D022 TaPd3 [I4/mmm] by v2-sregTM → D(E) averaged from about 0.2 eV below to about 0.2 eV above EF 0.359 states/eV per atom, mean Fermi velocity ⟨vF⟩ 5.307 10⁵ m/s
Mn1 Ni1 Y1 Zn1 [R3m] by MS2 → D(E) averaged from about 0.2 eV below to about 0.2 eV above EF 0.625 states/eV per atom, mean Fermi velocity ⟨vF⟩ 3.322 10⁵ m/s, spin polarization P close to the Fermi level -13.78 %, maximum local spin moment 3.656 μ_B
Ag1 Al4 [R-3m] by optPBE-vdW → D(E) averaged from about 0.2 eV below to about 0.2 eV above EF 0.366 states/eV per atom
La1 Mg4 Y1 [F-43m] by WC → D(E) averaged from about 0.2 eV below to about 0.2 eV above EF 1.068 states/eV per atom
Al4 Ge3 In1 La2 [Amm2] by DFT (LDA) → D(E) averaged from about 0.2 eV below to about 0.2 eV above EF 0.428 states/eV per atom
Hf3 Pd2 Ti1 [P4mm] by DFT-HSE06 → D(E) averaged from about 0.2 eV below to about 0.2 eV above EF 0.537 states/eV per atom
Ru2 Sc1 Zr1 [Fm-3m] by SG4 → D(E) averaged from about 0.2 eV below to about 0.2 eV above EF 0.425 states/eV per atom, mean Fermi velocity ⟨vF⟩ 6.650 10⁵ m/s, Drude ħω_p (rms average over x, y and z) 5.810 eV, orientationally averaged ρλ figure of merit 10.95 10⁻¹⁶ Ω m²
Au2Ga2Se3Te [R3m], on the lattice of Tl2Ga2Se3Te by rev-vdW-DF2 → D(E) averaged from about 0.2 eV below to about 0.2 eV above EF 0.376 states/eV per atom
Ge1 Ru6 Si2 [P-62m] by OFR2 → D(E) averaged from about 0.2 eV below to about 0.2 eV above EF 0.871 states/eV per atom
F6 Hg1 Li1 Rb1 [P312] by HSE03 → D(E) averaged from about 0.2 eV below to about 0.2 eV above EF 1.032 states/eV per atom
Fe4 Mg1 Y1 [F-43m] by DFT-PBEsol → D(E) averaged from about 0.2 eV below to about 0.2 eV above EF 1.176 states/eV per atom, spin polarization P close to the Fermi level -14.16 %, VRH shear modulus G 65.74 GPa, Young's modulus (Voigt–Reuss–Hill average) 163.3 GPa, second-order elastic constant C11 178.1 GPa, second-order elastic constant C12 69.18 GPa
Ag1 Cu1 Ir1 Ti1 [F-43m] by r2SCAN+SOC → D(E) averaged from about 0.2 eV below to about 0.2 eV above EF 0.618 states/eV per atom, mean Fermi velocity ⟨vF⟩ 3.966 10⁵ m/s